First-principles data

1. Mg3WN4 in Pmn21: r²SCAN net moment 0.00 μB per atom
2. pyrite-type CdO2: PBEsol volume 12.4 Å³ per atom